| crystal | system | theory | remark | BE(Al 2p3/2) relative to E_vac of the surface prior to adsorption (single-line experimental calibration) [eV] |
|---|---|---|---|---|
| partially F-terminated AlN(0001) (three F to every four top Al atoms) | surface Al atom (bonded to 3 N, and to S of the adsorbate; 1.8 Å below the adsorbate-free surface's top heavy atom) beside intact adsorbed EtSH, coverage 1.00 × 10¹⁴ cm⁻² | HSE06 ΔSCF on r²SCAN+rVV10 geometries | its lab check passed, but had no case like this; the slab has an unscreened polarization field; the slab's own field lowers the top's lines by roughly 0.55 eV against the substrate's; its calibration, in a metal, may not carry over; a bond of the surface opens | 80.10 |
| bare a-Al2O3 | surface Al atom (bonded to 3 O, and to Ru of the adsorbate; 0.5 Å below the adsorbate-free surface's top heavy atom) beside intact adsorbed RuCp2, coverage 0.90 × 10¹⁴ cm⁻² | r²SCAN ΔSCF on r²SCAN+rVV10 geometries | its lab check passed, but had no case like this; one small patch, and a learned potential made the glass; its calibration, in a metal, may not carry over; a bond of the surface opens | 80.21 |